First-principles data

| compound | symmetry | system | theory | remark | result |
|---|---|---|---|---|---|
| rhombohedral IrO6Sc3 | No. 148 | neutral vacant Sc site (Va_Sc), 40-atom supercell | mBJ | - | cell spin magnetic moment 3 Bohr magnetons; largest single-site spin moment (m_max) 0.757 Bohr magnetons |
| tetragonal Al3FeRh2 | No. 123 | (110) surface, 4.1 Å thick layer | HISS | - | DOS near EF (about ±0.2 eV) 0.407 states/eV per atom; spin polarization P close to the Fermi level -7.49 %; largest single-site spin moment (m_max) 2.801 Bohr magnetons |
| rhombohedral AuCoS2 | No. 166 | (11-20) surface, 10.0 Å thick layer | WC | doubtful: it includes the strain energy of another functional's geometry | surface formation energy 1.09 J m⁻² |
| IrF3 | R-3c | (11-20) surface, 7.4 Å film | HSE06 | - | surface formation energy 1.31 J m⁻² |